Task: estimate the rev-vdW-DF2 on r²SCAN+rVV10 geometries result for single Y atom on free-standing monolayer 1H-MoS2 with one S of the top layer substituted by O (remark: not checked against measurements).
Answer: through-sheet diffusion barrier from above, starting at the landing site 4.92 eV and ΔE‡ for upward passage through the sheet, relative to the landing site on the lower face 3.69 eV

Q: What does r²SCAN+rVV10 give for one Sn atom on a free-standing pristine MoS2 monolayer with the trigonal prismatic 1H structure (remark: not checked against measurements; assumes that the spin changes freely)?
A: The energy barrier for passing through the monolayer from the landing site is 6.22 eV.

Task: estimate the r²SCAN+rVV10 result for one Pd atom on a free-standing trigonal-prismatic (1H) MoSe2 monolayer missing one Se atom from its upper face (remark: not checked against measurements).
Answer: through-sheet diffusion barrier from above, starting at the landing site 4.77 eV and ΔE‡ for upward passage through the sheet, relative to the landing site on the lower face 2.60 eV

Q: What does r²SCAN+rVV10 on rev-vdW-DF2 geometries give for one W atom on free-standing monolayer 1H-TaS2 with O in place of one S of the upper face (remark: not checked against measurements; noisy, as this method makes the sheet falsely magnetic)?
A: The through-sheet diffusion barrier from above, starting at the landing site is 3.00 eV and the ΔE‡ for upward passage through the sheet, relative to the landing site on the lower face is 3.22 eV.

Q: What does r²SCAN+rVV10 give for lone hafnium atom on a free-standing one-layer 1T-SnS2 membrane with two S vacancies, one in each face and as near each other as possible (remark: not checked against measurements; a trap on the path costs more to leave)?
A: The energy barrier for passing through the monolayer from the landing site is 1.74 eV.

Q: What does r²SCAN+rVV10 give for one Y atom on free-standing monolayer 1T-SnS2 with one S vacancy in the upper face (remark: not checked against measurements; a trap on the path costs more to leave; from below, a trap on the path costs more to leave)?
A: The through-sheet diffusion barrier from above, starting at the landing site is 0.71 eV and the ΔE‡ for upward passage through the sheet, relative to the landing site on the lower face is 1.56 eV.

Q: What does r²SCAN+rVV10 give for one Al atom on free-standing monolayer 1T-HfSe2 with two Se vacancies, one in each face and as close as they can be (remark: not checked against measurements; the empty opening is metastable)?
A: The energy barrier for passing through the monolayer from the landing site is 0.56 eV.

Task: estimate the RPBE on rev-vdW-DF2 geometries result for single Y atom on free-standing monolayer 1H-TaS2 with one S of the top layer substituted by O (remark: not checked against measurements).
Answer: through-sheet diffusion barrier from above, starting at the landing site 3.73 eV and ΔE‡ for upward passage through the sheet, relative to the landing site on the lower face 3.21 eV